niobium–tin neutral-atom pair in isolation, head-on impact, CM-frame energies, lowest electronic state obtained by scalar-relativistic Hartree-Fock (remark: not checked against measurements) → distance of closest approach (at 1000 eV) 0.702 Å, distance of closest approach (at 3000 eV) 0.4981 Å
an isolated pair of neutral Sb and Bi atoms, lowest electronic state found, head-on collision, by centre-of-mass energy by scalar-relativistic Hartree-Fock (remark: not checked against measurements) → distance of closest approach (at 300 eV) 1.056 Å, distance of closest approach (at 1000 eV) 0.790 Å, distance of closest approach (at 3000 eV) 0.578 Å
selenium–gold neutral-atom pair in isolation, head-on impact, CM-frame energies, lowest electronic state obtained by scalar-relativistic r²SCAN (remark: not checked against measurements) → distance of closest approach (at 1 eV) 1.825 Å, distance of closest approach (at 3 eV) 1.751 Å, distance of closest approach (at 10 eV) 1.605 Å, distance of closest approach (at 30 eV) 1.410 Å, distance of closest approach (at 100 eV) 1.163 Å, distance of closest approach (at 300 eV) 0.934 Å
an isolated pair of neutral Kr and Hg atoms, lowest electronic state found, head-on collision, by centre-of-mass energy by scalar-relativistic PBE0 (remark: not checked against measurements) → distance of closest approach (at 1 eV) 2.590 Å, distance of closest approach (at 3 eV) 2.227 Å, distance of closest approach (at 10 eV) 1.845 Å, distance of closest approach (at 30 eV) 1.529 Å, distance of closest approach (at 100 eV) 1.215 Å, distance of closest approach (at 300 eV) 0.962 Å
zirconium–lanthanum neutral-atom pair in isolation, head-on impact, CM-frame energies, lowest electronic state obtained by scalar-relativistic CCSD(T) (remark: not checked against measurements) → distance of closest approach (at 1000 eV) 0.708 Å, distance of closest approach (at 3000 eV) 0.508 Å
an isolated pair of neutral N and Cs atoms, lowest electronic state found, head-on collision, by centre-of-mass energy by scalar-relativistic ωB97M-V (remark: not checked against measurements) → distance of closest approach (at 1 eV) 1.743 Å, distance of closest approach (at 3 eV) 1.578 Å, distance of closest approach (at 10 eV) 1.371 Å, distance of closest approach (at 30 eV) 1.166 Å, distance of closest approach (at 100 eV) 0.923 Å, distance of closest approach (at 300 eV) 0.683 Å
iodine–thallium neutral-atom pair in isolation, head-on impact, CM-frame energies, lowest electronic state obtained by scalar-relativistic Hartree-Fock (remark: not checked against measurements) → distance of closest approach (at 300 eV) 1.054 Å, distance of closest approach (at 1000 eV) 0.788 Å, distance of closest approach (at 3000 eV) 0.577 Å
iodine–cesium neutral-atom pair in isolation, head-on impact, CM-frame energies, lowest electronic state obtained by scalar-relativistic CCSD(T) (remark: not checked against measurements) → distance of closest approach (at 1 eV) 2.392 Å, distance of closest approach (at 3 eV) 2.282 Å, distance of closest approach (at 10 eV) 2.049 Å, distance of closest approach (at 30 eV) 1.734 Å, distance of closest approach (at 100 eV) 1.357 Å, distance of closest approach (at 300 eV) 1.042 Å
helium–copper neutral-atom pair in isolation, head-on impact, CM-frame energies, lowest electronic state obtained by scalar-relativistic LDA (remark: not checked against measurements) → distance of closest approach (at 1 eV) 1.370 Å, distance of closest approach (at 3 eV) 1.169 Å, distance of closest approach (at 10 eV) 0.956 Å, distance of closest approach (at 30 eV) 0.756 Å, distance of closest approach (at 100 eV) 0.534 Å, distance of closest approach (at 300 eV) 0.3639 Å
nitrogen–calcium neutral-atom pair in isolation, head-on impact, CM-frame energies, lowest electronic state obtained by scalar-relativistic ωB97M-V (remark: not checked against measurements) → distance of closest approach (at 3000 eV) 0.2059 Å
an isolated pair of neutral Ne and Ba atoms, lowest electronic state found, head-on collision, by centre-of-mass energy by scalar-relativistic Hartree-Fock (remark: not checked against measurements) → distance of closest approach (at 1 eV) 2.312 Å, distance of closest approach (at 3 eV) 1.977 Å, distance of closest approach (at 10 eV) 1.631 Å, distance of closest approach (at 30 eV) 1.304 Å, distance of closest approach (at 100 eV) 0.989 Å, distance of closest approach (at 300 eV) 0.756 Å
an isolated pair of neutral Rh and Xe atoms, lowest electronic state found, head-on collision, by centre-of-mass energy by scalar-relativistic ωB97M-V (remark: not checked against measurements) → distance of closest approach (at 1000 eV) 0.721 Å, distance of closest approach (at 3000 eV) 0.520 Å
strontium–ruthenium neutral-atom pair in isolation, head-on impact, CM-frame energies, lowest electronic state obtained by scalar-relativistic MP2 (remark: not checked against measurements) → distance of closest approach (at 30 eV) 1.361 Å, distance of closest approach (at 100 eV) 1.125 Å, distance of closest approach (at 300 eV) 0.904 Å, distance of closest approach (at 1000 eV) 0.660 Å, distance of closest approach (at 3000 eV) 0.4695 Å
hydrogen–iron neutral-atom pair in isolation, head-on impact, CM-frame energies, lowest electronic state obtained by scalar-relativistic MP2 (remark: not checked against measurements) → distance of closest approach (at 3000 eV) 0.0750 Å
vanadium–iron neutral-atom pair in isolation, head-on impact, CM-frame energies, lowest electronic state obtained by scalar-relativistic CCSD(T) (remark: not checked against measurements) → distance of closest approach (at 30 eV) 1.082 Å, distance of closest approach (at 100 eV) 0.877 Å, distance of closest approach (at 300 eV) 0.688 Å, distance of closest approach (at 1000 eV) 0.509 Å, distance of closest approach (at 3000 eV) 0.3454 Å
an isolated pair of neutral Rh and In atoms, lowest electronic state found, head-on collision, by centre-of-mass energy by scalar-relativistic PBE0 (remark: not checked against measurements) → distance of closest approach (at 1000 eV) 0.704 Å, distance of closest approach (at 3000 eV) 0.508 Å
an isolated pair of neutral Br and Y atoms, lowest electronic state found, head-on collision, by centre-of-mass energy by scalar-relativistic MP2 (remark: not checked against measurements) → distance of closest approach (at 1 eV) 1.885 Å, distance of closest approach (at 3 eV) 1.822 Å, distance of closest approach (at 10 eV) 1.671 Å, distance of closest approach (at 30 eV) 1.453 Å, distance of closest approach (at 300 eV) 0.876 Å, distance of closest approach (at 1000 eV) 0.626 Å
rhodium–bismuth neutral-atom pair in isolation, head-on impact, CM-frame energies, lowest electronic state obtained by scalar-relativistic CCSD(T) (remark: not checked against measurements) → distance of closest approach (at 300 eV) 1.015 Å
zinc–zirconium neutral-atom pair in isolation, head-on impact, CM-frame energies, lowest electronic state obtained by scalar-relativistic r²SCAN (remark: not checked against measurements) → distance of closest approach (at 300 eV) 0.819 Å, distance of closest approach (at 1000 eV) 0.608 Å, distance of closest approach (at 3000 eV) 0.4272 Å
nickel–tin neutral-atom pair in isolation, head-on impact, CM-frame energies, lowest electronic state obtained by scalar-relativistic MP2 (remark: not checked against measurements; far from CCSD(T), as second order isn't enough) → distance of closest approach (at 1 eV) 1.699 Å, distance of closest approach (at 3 eV) 1.647 Å, distance of closest approach (at 10 eV) 1.522 Å
cobalt–selenium neutral-atom pair in isolation, head-on impact, CM-frame energies, lowest electronic state obtained by scalar-relativistic MP2 (remark: not checked against measurements) → distance of closest approach (at 3 eV) 1.581 Å, distance of closest approach (at 10 eV) 1.427 Å, distance of closest approach (at 30 eV) 1.232 Å
an isolated pair of neutral Sb and Ta atoms, lowest electronic state found, head-on collision, by centre-of-mass energy by scalar-relativistic r²SCAN (remark: not checked against measurements) → distance of closest approach (at 300 eV) 0.989 Å, distance of closest approach (at 1000 eV) 0.741 Å, distance of closest approach (at 3000 eV) 0.546 Å
chlorine–xenon neutral-atom pair in isolation, head-on impact, CM-frame energies, lowest electronic state obtained by scalar-relativistic LDA (remark: not checked against measurements) → distance of closest approach (at 1 eV) 2.180 Å, distance of closest approach (at 3 eV) 2.005 Å, distance of closest approach (at 10 eV) 1.736 Å, distance of closest approach (at 30 eV) 1.454 Å, distance of closest approach (at 100 eV) 1.147 Å, distance of closest approach (at 300 eV) 0.853 Å
nitrogen–selenium neutral-atom pair in isolation, head-on impact, CM-frame energies, lowest electronic state obtained by scalar-relativistic CCSD(T) (remark: not checked against measurements; less sure, as one determinant describes the pair poorly) → distance of closest approach (at 300 eV) 0.592 Å
rhodium–iridium neutral-atom pair in isolation, head-on impact, CM-frame energies, lowest electronic state obtained by scalar-relativistic PBE0 (remark: not checked against measurements) → distance of closest approach (at 300 eV) 0.959 Å, distance of closest approach (at 1000 eV) 0.732 Å, distance of closest approach (at 3000 eV) 0.538 Å
boron–rhenium neutral-atom pair in isolation, head-on impact, CM-frame energies, lowest electronic state obtained by scalar-relativistic LDA (remark: not checked against measurements) → distance of closest approach (at 1000 eV) 0.4161 Å, distance of closest approach (at 3000 eV) 0.2721 Å
germanium–tungsten neutral-atom pair in isolation, head-on impact, CM-frame energies, lowest electronic state obtained by scalar-relativistic ωB97M-V (remark: not checked against measurements) → distance of closest approach (at 300 eV) 0.890 Å, distance of closest approach (at 1000 eV) 0.664 Å, distance of closest approach (at 3000 eV) 0.4896 Å
an isolated pair of neutral Cl and Sc atoms, lowest electronic state found, head-on collision, by centre-of-mass energy by scalar-relativistic Hartree-Fock (remark: not checked against measurements) → distance of closest approach (at 1 eV) 1.763 Å, distance of closest approach (at 3 eV) 1.684 Å, distance of closest approach (at 10 eV) 1.511 Å, distance of closest approach (at 30 eV) 1.269 Å, distance of closest approach (at 100 eV) 0.957 Å, distance of closest approach (at 300 eV) 0.715 Å
an isolated pair of neutral Sc and Sn atoms, lowest electronic state found, head-on collision, by centre-of-mass energy by scalar-relativistic LDA (remark: not checked against measurements) → distance of closest approach (at 1000 eV) 0.603 Å, distance of closest approach (at 3000 eV) 0.4147 Å
an isolated pair of neutral Na and Se atoms, lowest electronic state found, head-on collision, by centre-of-mass energy by scalar-relativistic CCSD(T) (remark: not checked against measurements) → distance of closest approach (at 1000 eV) 0.454 Å, distance of closest approach (at 3000 eV) 0.2992 Å
an isolated pair of neutral Ga and Hf atoms, lowest electronic state found, head-on collision, by centre-of-mass energy by scalar-relativistic CCSD(T) (remark: not checked against measurements; lacks spin-orbit coupling, which matters here) → distance of closest approach (at 1 eV) 2.017 Å, distance of closest approach (at 3 eV) 1.885 Å, distance of closest approach (at 10 eV) 1.645 Å, distance of closest approach (at 30 eV) 1.390 Å, distance of closest approach (at 100 eV) 1.113 Å
chlorine–argon neutral-atom pair in isolation, head-on impact, CM-frame energies, lowest electronic state obtained by scalar-relativistic Hartree-Fock (remark: not checked against measurements) → distance of closest approach (at 1000 eV) 0.4482 Å, distance of closest approach (at 3000 eV) 0.2868 Å